Within HSE06 on r²SCAN geometries, Ge:Se (Fd-3m, 3.12 at.% substitutional, N_Se = 1.4×10²¹ cm⁻³) (periodic array of neutral dopants, at the undoped r2SCAN lattice, no spin-orbit coupling, conduction band edge taken at L) (remark: not checked against measurements; its carriers are neither clearly free nor bound) is found to have an energy separation of the Γ valley from the lowest conduction band minimum in the undoped crystal of -0.047 eV and a height of the valley at 0.81 of the Γ-to-X distance above the bottom of the conduction band in the pure host of 0.323 eV. Within rev-vdW-DF2, the reaction Ni(CH3NC(CH3)NCH2)* → Ni* + CH3NC(CH3)NCH2* on Ni/Si-terminated NiSi(010) (axes b < a < c) (remark: this method puts whole depositions too far uphill) is found to have a reaction energy E_rxn, non-interacting separate adsorbates of -0.06 eV. the gas-phase dissociation MgCp(SiMe3) → Mg(SiMe3) + Cp was studied in ωB97M-V//ωB97X-D3(BJ) (remark: not checked against measurements), where its bond cleavage energy at 0 K equals 3.67 eV. Within HSE06 ΔSCF on r²SCAN+rVV10 geometries, an F atom (bonded to 2 Hf of the surface) of reacted XeF2 (split into Xe (with no bond to the surface) and 2 × F (on Hf)) on hydroxylated m-HfO2(-111) surface with terminal OH, bridging OH and H2O coverages of 2.3, 2.3 and 2.3 nm⁻² (coverage 0.76 per nm²) (remark: its lab check passed, but had no case like this; other products may be lower) is found to have an EB(F 1s) (adsorbate-free surface E_vac = 0, calibrated to one experimental line) of 689.52 eV. CoSi2 grown by thermal ALD on Si-terminated CoSi2(111) with the pulse sequence Co(iPr-amd)2 → SiHCl3 → H2 (doses: 10 Pa for 2 s then 100 Pa for 10 s then 100 Pa for 10 s, with 5 s purges, iPr-amd: N,N'-diisopropylacetamidinate) was studied in a mean-field microkinetic model on r²SCAN+rVV10//rev-vdW-DF2 (worse than guessing on published processes) (remark: this model missed its lab check; growth from the precursor alone may be false; the precursor already loosens a ligand as it lands; the model has no sink for the precursor's carbon, so any that stays limits growth; the precursor may be bound too weakly, as this method favours another spin; saturation is unsure, as dense layers rebuild the surface; self-limited growth, off the film's composition, with solid Si3N4 favoured; not yet steady), where its net Co deposition per ALD cycle at 400 °C equals 1.6 atoms/nm² and its net Si deposition per ALD cycle at 400 °C equals 1.8 atoms/nm². a SnS-type SnGeSSe monolayer with Ge and Se on top and Sn and S on the bottom (in a form with no polar shift, on its own relaxed lattice) was studied in PBEsol (remark: not checked against measurements), where its energy referenced to the polar state equals 12.68 meV per 4-atom cell. Within HSE06 on r²SCAN geometries, a Ga atom (bonded to 4 O; 3.89 Å from the defect) at interstitial H (charge -1; as a hydroxyl; nearest metals Ga at 2.3 Å, Zn at 2.4 Å, Ga at 2.5 Å, Ga at 2.5 Å and Zn at 2.7 Å) in Ga-Zn-O in the amorphous phase (Ga:Zn at. ratio 2:1) (remark: such values missed their lab check; a learned potential made the glass; metals trap two of the electrons; includes a lasting rearrangement of the glass) is found to have a C_Q (e²qQ/h) of ⁷¹Ga of -21.7 MHz. Within r²SCAN on HSE06 geometries, a Cl-for-O substitution next to a F-for-O substitution in alpha-Al2O3 (R-3c) (charge -1, spin 1/2, about C1 symmetry, nucleus: O with 4 Al at 1.83 to 2.14 Å, 3.34 Å from the atom with the most spin) (remark: this charge is never the stable one; in a test radical the isotropic part was over 25% off the all-electron value) is found to have an isotropic hyperfine parameter a for ¹⁷O of -41.2 MHz and an axial component of the ¹⁷O hyperfine tensor, (A∥ − A_iso)/2 of -4.02 MHz.